{"compound": "o-HfO2", "space_group": "Pca21", "system": "(H_i + Sr_Hf) complex, charge 0, spin 1/2, about C1 symmetry, nucleus: Sr with 7 O at 2.32 to 2.49 Å and 1 H at 2.41 Å, part of the defect, 2.32 Å from the atom with the most spin", "method": "r²SCAN on HSE06 geometries", "remark": "this charge is never the stable one; the electron may be partly the host's own", "⁸⁷Sr QCC (eQV_zz/h) [MHz]": -71.3, "local spin population from Voronoi analysis [electrons]": 0.022}